With r²SCAN0, we obtain for Ca$_9$Hg$_{11}$O$_{20}$ (P$\bar{1}$) a calculated least direct gap of 4.75 eV and a density of 6.63 g/cm³. With HSE06, we obtain for Ge6W8Mo3As6Te6Se2S14 (P3) a calculated least direct gap of 0.83 eV.